Simulation summary

4H-SiC (P63mc), interstitial Fe, 4H polytype, charge +2, no free-carrier scattering, 1e20 defects/cm³, averaged over directions
functional: PBEsol (partly with r2SCAN force constants) + T-matrix and Boltzmann transport
remark: the same calculation in r2SCAN missed its lab check on dopants that give free carriers; the defect's scattering is probably a little low
lattice thermal conductivity κL at 200 K: 349 W/m·K
lattice thermal conductivity κL at 400 K: 152 W/m·K
lattice thermal conductivity κL at 600 K: 102 W/m·K